Simulation summary

At the GGA-PBEsol level, monoclinic intermetallic Hf2Pt2ZnHg (space group #12) (-0.8% biaxial strain parallel to (001)) shows a lowest zone-center optical phonon frequency (negative if imaginary) of 57.72 1/cm.

At the PET-MAD-S 1.6 (machine-learned potential) level, Al2ScPd2 (space group C2/m) shows a lowest zone-center optical phonon frequency (negative if imaginary) of 81.12 1/cm.

According to GGA-PBEsol, CsK2ScP2O8 (space group P-3m1) (+1.2% uniaxial strain along [11-20]) has a lowest zone-center optical phonon frequency (negative if imaginary) of 57.29 1/cm, a one-third of the trace of the high-frequency dielectric tensor of 3.068 and an orientationally averaged refractive index in the long-wavelength limit of 1.752.

At the r2SCAN meta-GGA level, spinel CdIn2O4 (space group Fd-3m) (+0.5% uniaxial strain along [001]) shows a lowest zone-center optical phonon frequency (negative if imaginary) of 86.14 1/cm.